- InGaZnO₄ in a low-density amorphous state at 4.75 g/cm³, Zn atom (bonded to 4 O; 3.96 Å from the defect) at an O vacancy holding two H (charge 0; as two H on metals; the missing O was bonded to 2 In and 1 Ga; nearest metals Ga at 1.7 Å, In at 2.0 Å, In at 2.4 Å, Ga at 3.3 Å and Zn at 3.8 Å): HSE06 on r2SCAN geometries (remark: such values missed their lab check; a learned potential made the glass) nuclear quadrupole coupling constant C_Q of ⁶⁷Zn -19.1 MHz
- amorphous SiO₂ with a methylated surface, used as a model of SiOCH, having 2.8 Si-CH₃ and 1.4 OH per square nanometer, reaction O-H* + MoOCl4 → O-MoCl4(OH)*, 1.45 nm² cell: ωB97M-V//r2SCAN+rVV10 (remark: not checked against measurements; one patch of a glass that a learned potential made; the slab may have a lower form) adsorbed-product state energy with respect to the isolated reactants 0.30 eV
- Ge(100)-(2×1), with one OH and one H on each dimer, and every OH on the same side of the row, band of the Hf-N stretch of N bonded to two C and Hf (mixed with the skeletal bend at CH2 bonded to C and N; the 3rd highest in wavenumber of 3 such; one mode per cell) at the reacting site after the step O-H* + Hf(NEtMe)4 → O-Hf(NEtMe)3* + HNEtMe, 1.3 nm² cell: rev-vdW-DF2 (remark: the product may have lower forms) harmonic frequency 390 cm⁻¹
- a-HfO₂ slab with 6.7 surface OH per nm², methoxo(methyl)bis(methylcyclopentadienyl)hafnium adsorbed on a full inhibitor layer of acetic acid (bound by AcOH + OH* → C2H3O2* + H2O; 6.7 per nm²), 1.19 nm² cell: rev-vdW-DF2//r2SCAN+rVV10 (remark: not checked against measurements; one patch of a glass that a learned potential made) adsorption energy for molecular (undissociated) adsorption, negative if favourable -0.78 eV
- Ru(dmpd) adsorbed on Ru(10-15), dmpd: 2,4-dimethylpentadienyl: optB88-vdW//rev-vdW-DF2 (remark: the same calculation in rev-vdW-DF2 missed its lab check) ΔE_f (vs. Ru(s), CH₄(g), H₂(g)) 3.84 eV
- bond-breaking step Si₂H₆* → SiH₃SiH₂* + H* on silicon-precovered iridium (111), 7.8 Si nm⁻², 1.03 nm² cell: RPBE//rev-vdW-DF2 (remark: the reactant is unbound in this method, so this means little) forward barrier E_a,fwd, referenced to the adsorbed reactant 0.33 eV
- Si(100)-(2×1):H with one H per dimer atom, reaction BuSH → SBu* + H* (by S-H scission, opening one of the surface's Si-Si bonds; BuSH = butanethiol), 1.18 nm² cell, gas at 10 Pa: transition-state theory on HSE06-D3(BJ)//r2SCAN+rVV10 (remark: r2SCAN+rVV10 missed its lab check on sticking probabilities) Arrhenius parameter E_a for the rate constant from the adsorbed state at 250 °C 1.34 eV, log10 of the rate constant from the adsorbed state in s⁻¹ at 250 °C -0.6, log10(k_rev/s⁻¹) at 250 °C -4.0, log10 of the reaction probability at 250 °C -13.5